- amorphous In-Ga oxide (In:Ga = 1:2), O atom (bonded to 2 In and 2 Ga; 3.64 Å from the defect) at interstitial H (charge +1; as a hydroxyl; nearest metals Ga at 2.3 Å, Ga at 2.4 Å, In at 2.5 Å, Ga at 3.0 Å and In at 3.0 Å): LAK on r²SCAN geometries (remark: such values missed their lab check; a learned potential made the glass) ¹⁷O NMR quadrupolar coupling parameter C_Q -1.87 MHz
- amorphous Ga-Zn oxide (Ga:Zn = 5:1), O atom (bonded to 2 Ga and 1 Zn; 3.31 Å from the defect) at an O vacancy holding one H (charge +1; as H on metal; the missing O was bonded to 3 Ga; nearest metals Ga at 1.8 Å, Ga at 1.8 Å, Ga at 2.0 Å, Zn at 2.9 Å and Ga at 3.0 Å): LAK on r²SCAN geometries (remark: such values missed their lab check; a learned potential made the glass) ¹⁷O NMR quadrupolar coupling parameter C_Q 4.11 MHz
- amorphous In-Ga oxide (In:Ga = 1:5), O atom (bonded to 3 Ga; 2.82 Å from the defect) at interstitial H (charge -1; as a hydroxyl; nearest metals Ga at 2.5 Å, Ga at 2.5 Å, Ga at 2.6 Å, Ga at 2.6 Å and Ga at 2.9 Å): LAK on r²SCAN geometries (remark: such values missed their lab check; a learned potential made the glass; metals trap two of the electrons, and in HSE06 such forms are almost never as stable as charge +1; includes a lasting rearrangement of the glass) ¹⁷O NMR quadrupolar coupling parameter C_Q 5.27 MHz
- amorphous In-Zn oxide (In:Zn = 1:5), O atom (neighbours Zn at 1.99 Å (which has 3 O), Zn at 2.09 Å (5 O), Zn at 2.17 Å (4 O), Zn at 2.21 Å (4 O), In at 2.23 Å (6 O); 2.63 Å from the defect) at an O vacancy holding one H (charge +1; as H on metal; the missing O was bonded to 4 Zn; nearest metals Zn at 1.9 Å, Zn at 1.9 Å, Zn at 2.1 Å, Zn at 2.6 Å and Zn at 3.2 Å): LAK on r²SCAN geometries (remark: such values missed their lab check; a learned potential made the glass) ¹⁷O NMR quadrupolar coupling parameter C_Q 1.67 MHz, quadrupole asymmetry parameter η 0.74
- amorphous InGaZnO_x (In/Ga/Zn molar ratio 2/1/2), O atom (bonded to 1 In, 1 Ga and 2 Zn; 3.24 Å from the defect) at interstitial H (charge -1; as H on metal; nearest metals In at 1.8 Å, Zn at 1.9 Å, Ga at 2.7 Å, Zn at 2.8 Å and In at 3.6 Å): r²SCAN (remark: such values missed their lab check; a learned potential made the glass; usually not the lowest form at this charge; includes a lasting rearrangement of the glass) ¹⁷O NMR quadrupolar coupling parameter C_Q -3.92 MHz, quadrupole asymmetry parameter η 0.44
- amorphous InGaZnO_x (In/Ga/Zn molar ratio 5/1/6), O atom (bonded to 1 In, 1 Ga and 2 Zn; 2.79 Å from the defect) at an O vacancy with one H 2.7 Å away (charge -1; as H on metal; the missing O was bonded to 1 In and 3 Zn; the metals nearest to the vacant site are Zn at 1.6 Å, Zn at 1.8 Å, In at 2.0 Å, Zn at 2.2 Å and Zn at 3.1 Å): LAK on r²SCAN geometries (remark: such values missed their lab check; a learned potential made the glass; it may ionize in a larger cell; metals trap two of the electrons, and in HSE06 such forms are almost never as stable as charge +1) ¹⁷O NMR quadrupolar coupling parameter C_Q 2.15 MHz
- Ga2O3 (amorphous), O atom (bonded to 3 Ga; 2.96 Å from the defect) at interstitial H (charge -1; as a hydroxyl; nearest metals Ga at 2.5 Å, Ga at 2.6 Å, Ga at 2.9 Å, Ga at 3.2 Å and Ga at 3.2 Å): HSE06 on r²SCAN geometries (remark: such values missed their lab check; a learned potential made the glass; it may ionize in a larger cell; metals trap two of the electrons) ¹⁷O NMR quadrupolar coupling parameter C_Q 5.92 MHz
- amorphous InGaZnO_x (In/Ga/Zn molar ratio 2/3/1), O atom (bonded to 1 In, 1 Ga and 2 Zn; 2.80 Å from the defect) at interstitial H (charge -1; as a hydroxyl; nearest metals Ga at 2.4 Å, Zn at 2.6 Å, In at 2.8 Å, Ga at 3.0 Å and Ga at 3.1 Å): HSE06 on r²SCAN geometries (remark: such values missed their lab check; a learned potential made the glass; metals trap two of the electrons, and in HSE06 such forms are almost never as stable as charge +1; includes a lasting rearrangement of the glass) ¹⁷O NMR quadrupolar coupling parameter C_Q 2.67 MHz
- amorphous In-Zn mixed oxide with a molar In-to-Zn ratio of 2:1, O atom (bonded to 2 In and 2 Zn; 3.55 Å from the defect) at an O vacancy (charge 0; the missing O was bonded to 3 In; nearest metals In at 1.7 Å, In at 2.1 Å, In at 3.4 Å, In at 3.6 Å and In at 3.8 Å): HSE06 on r²SCAN geometries (remark: such values missed their lab check; a learned potential made the glass; it may ionize in a larger cell; the sign means little, as η is near 1) ¹⁷O NMR quadrupolar coupling parameter C_Q 3.50 MHz
- amorphous In-Zn mixed oxide with a molar In-to-Zn ratio of 5:1, O atom (bonded to 3 In; to 3 In and 1 Zn without the defect; 3.12 Å from the defect) at an O vacancy (charge +2; the missing O was bonded to 3 In; nearest metals In at 2.2 Å, In at 2.4 Å, In at 2.7 Å, Zn at 2.9 Å and In at 3.4 Å): LAK on r²SCAN geometries (remark: such values missed their lab check; a learned potential made the glass; the sign means little, as η is near 1) ¹⁷O NMR quadrupolar coupling parameter C_Q -3.83 MHz
- amorphous In-Ga-Zn oxide (In:Ga:Zn = 1:4:1), O atom (bonded to 1 In and 2 Ga; 3.75 Å from the defect) at interstitial H (charge -1; as a hydroxyl; nearest metals Ga at 2.3 Å, Ga at 2.5 Å, Ga at 2.5 Å, Ga at 2.9 Å and In at 3.3 Å): r²SCAN (remark: such values missed their lab check; a learned potential made the glass; metals trap two of the electrons, and in HSE06 such forms are almost never as stable as charge +1; includes a lasting rearrangement of the glass) ¹⁷O NMR quadrupolar coupling parameter C_Q 5.51 MHz, quadrupole asymmetry parameter η 0.46
- amorphous In-Ga-Zn oxide (In:Ga:Zn = 5:1:3), O atom (of a hydroxyl; neighbours Ga at 1.91 Å (which has 5 O), Zn at 2.00 Å (4 O), Zn at 2.10 Å (5 O); H at 1.102 Å; 1.1 Å from the defect) at interstitial H (charge -1; as a hydroxyl; nearest metals Ga at 2.3 Å, Zn at 2.4 Å, In at 2.7 Å, Zn at 2.8 Å and In at 2.9 Å): LAK on r²SCAN geometries (remark: such values missed their lab check; a learned potential made the glass; it may ionize in a larger cell; metals trap two of the electrons, and in HSE06 such forms are almost never as stable as charge +1; includes a lasting rearrangement of the glass) ¹⁷O NMR quadrupolar coupling parameter C_Q 2.92 MHz, quadrupole asymmetry parameter η 0.37
- amorphous InGaZnO_x (In/Ga/Zn molar ratio 3/1/1), O atom (bonded to 2 In and 1 Ga; 3.26 Å from the defect) at an O vacancy (charge +2; the missing O was bonded to 3 In; nearest metals In at 2.2 Å, In at 2.5 Å, In at 3.1 Å, Ga at 3.5 Å and In at 3.5 Å): LAK on r²SCAN geometries (remark: such values missed their lab check; a learned potential made the glass) ¹⁷O NMR quadrupolar coupling parameter C_Q 3.87 MHz
- amorphous Ga-Zn mixed oxide with a molar Ga-to-Zn ratio of 1:1, O atom (bonded to 1 Ga and 2 Zn; to 1 Ga and 3 Zn without the defect; 2.84 Å from the defect) at an O vacancy holding two H (charge +2; as one H on metal and a hydroxyl; the missing O was bonded to 2 Ga and 1 Zn; nearest metals Ga at 1.8 Å, Zn at 2.2 Å, Ga at 2.9 Å, Zn at 3.1 Å and Ga at 3.2 Å): r²SCAN (remark: such values missed their lab check; a learned potential made the glass) ¹⁷O NMR quadrupolar coupling parameter C_Q 5.00 MHz, quadrupole asymmetry parameter η 0.84
- amorphous In-Ga mixed oxide with a molar In-to-Ga ratio of 2:1, O atom (bonded to 1 In and 2 Ga; 2.77 Å from the defect) at an O vacancy (charge +2; the missing O was bonded to 3 In and 1 Ga; nearest metals In at 2.4 Å, Ga at 2.5 Å, In at 2.5 Å, In at 2.6 Å and Ga at 3.3 Å): HSE06 on r²SCAN geometries (remark: such values missed their lab check; a learned potential made the glass; includes a lasting rearrangement of the glass) ¹⁷O NMR quadrupolar coupling parameter C_Q 5.52 MHz
- amorphous Ga-Zn oxide (Ga:Zn = 2:1), O atom (bonded to 1 Ga and 2 Zn; 2.25 Å from the defect) at an O vacancy (charge +2; the missing O was bonded to 2 Ga and 2 Zn; nearest metals Ga at 2.1 Å, Zn at 2.2 Å, Ga at 2.4 Å, Ga at 3.5 Å and Zn at 3.5 Å): HSE06 on r²SCAN geometries (remark: such values missed their lab check; a learned potential made the glass; includes a lasting rearrangement of the glass) ¹⁷O NMR quadrupolar coupling parameter C_Q 6.61 MHz
- In2O3 (amorphous), O atom (bonded to 4 In; 3.86 Å from the defect) at interstitial H (charge -1; as a hydroxyl; nearest metals In at 2.3 Å, In at 2.6 Å, In at 2.7 Å, In at 2.9 Å and In at 3.0 Å): r²SCAN (remark: such values missed their lab check; a learned potential made the glass; metals trap two of the electrons, and in HSE06 such forms are almost never as stable as charge +1; includes a lasting rearrangement of the glass) ¹⁷O NMR quadrupolar coupling parameter C_Q -1.83 MHz, quadrupole asymmetry parameter η 0.59
- amorphous Ga-Zn oxide (Ga:Zn = 1:5), O atom (bonded to 4 Zn; 3.55 Å from the defect) at an O vacancy (charge +2; the missing O was bonded to 1 Ga and 3 Zn; nearest metals Zn at 2.0 Å, Zn at 2.4 Å, Zn at 2.6 Å, Ga at 2.6 Å and Zn at 3.0 Å): r²SCAN (remark: such values missed their lab check; a learned potential made the glass) ¹⁷O NMR quadrupolar coupling parameter C_Q -2.46 MHz, quadrupole asymmetry parameter η 0.47
- amorphous In-Ga oxide (In:Ga = 3:1), O atom (bonded to 3 In and 1 Ga; to 2 In and 1 Ga without the defect; 3.21 Å from the defect) at an O vacancy with one H 3.7 Å away (charge -1; as H on metal; the missing O was bonded to 2 In and 1 Ga; the metals nearest to the vacant site are In at 2.0 Å, In at 2.0 Å, In at 3.4 Å, In at 3.4 Å and In at 3.5 Å): HSE06 on r²SCAN geometries (remark: such values missed their lab check; a learned potential made the glass; metals trap two of the electrons, and in HSE06 such forms are almost never as stable as charge +1) ¹⁷O NMR quadrupolar coupling parameter C_Q -2.68 MHz
- amorphous In-Ga oxide (In:Ga = 1:1), O atom (bonded to 3 In and 1 Ga; to 3 In without the defect; 3.73 Å from the defect) at interstitial H (charge +1; as a hydroxyl; nearest metals Ga at 2.4 Å, Ga at 2.4 Å, In at 2.8 Å, In at 2.9 Å and Ga at 3.0 Å): r²SCAN (remark: such values missed their lab check; a learned potential made the glass; includes a lasting rearrangement of the glass; the sign means little, as η is near 1) ¹⁷O NMR quadrupolar coupling parameter C_Q 2.26 MHz, quadrupole asymmetry parameter η 0.90
- amorphous InGaZnO_x (In/Ga/Zn molar ratio 2/1/3), O atom (bonded to 2 In and 2 Zn; 3.50 Å from the defect) at an O vacancy holding one H (charge -1; as H on metal; the missing O was bonded to 3 In; nearest metals In at 2.1 Å, In at 2.6 Å, In at 2.6 Å, Ga at 2.6 Å and Ga at 3.1 Å): LAK on r²SCAN geometries (remark: such values missed their lab check; a learned potential made the glass; the structure isn't a minimum in HSE06; it may ionize in a larger cell; metals trap two of the electrons, and in HSE06 such forms are almost never as stable as charge +1) ¹⁷O NMR quadrupolar coupling parameter C_Q 1.53 MHz
- amorphous In-Ga-Zn oxide (In:Ga:Zn = 3:2:1), O atom (bonded to 1 Ga and 2 Zn; 3.01 Å from the defect) at interstitial H (charge -1; as H on metal; nearest metals Zn at 1.6 Å, In at 1.9 Å, In at 2.8 Å, Ga at 3.1 Å and In at 3.4 Å): LAK on r²SCAN geometries (remark: such values missed their lab check; a learned potential made the glass; usually not the lowest form at this charge; includes a lasting rearrangement of the glass) ¹⁷O NMR quadrupolar coupling parameter C_Q 3.91 MHz
- amorphous InGaZnO_x (In/Ga/Zn molar ratio 10/1/1), O atom (bonded to 4 In; 2.54 Å from the defect) at an O vacancy (charge 0; the missing O was bonded to 4 In; nearest metals In at 1.7 Å, In at 2.0 Å, In at 2.5 Å, In at 2.9 Å and Zn at 3.7 Å): HSE06 on r²SCAN geometries (remark: such values missed their lab check; a learned potential made the glass; the sign means little, as η is near 1) ¹⁷O NMR quadrupolar coupling parameter C_Q -1.81 MHz
- amorphous In-Zn oxide (In:Zn = 1:2), O atom (bonded to 1 In and 3 Zn; 4.00 Å from the defect) at interstitial H (charge +1; as a hydroxyl; nearest metals Zn at 2.4 Å, Zn at 2.5 Å, Zn at 2.6 Å, Zn at 2.7 Å and In at 2.7 Å): r²SCAN (remark: such values missed their lab check; a learned potential made the glass) ¹⁷O NMR quadrupolar coupling parameter C_Q -2.89 MHz, quadrupole asymmetry parameter η 0.81